Computed values

Crystal, Space group, Method, Result
GeSSeSn, "R3m, #160", GGA-PBE, calculated lowest direct band-gap energy E_dir 0.361 eV
N5Sc3Y2, "Immm, #71", PET-OMAD-S (machine-learned potential), ΔEf -1.96 eV per atom